Calculated properties

compound; functional; Al-H separation at the saddle point for the dissociating bond [angstrom]; magnitude of the imaginary frequency at the transition state in the rigid-slab approximation [cm-1]; total net Bader charge of the adsorbed species in the TS geometry [e]; zero-point vibrational energy correction to the forward reaction barrier [eV]
cleavage of hydrogen from surface-bound AlH₂I, with AlHI and H both staying adsorbed, on NiAl(100) terminated by aluminum; rev-vdW-DF2; 2.64; 89; -1.19; -0.06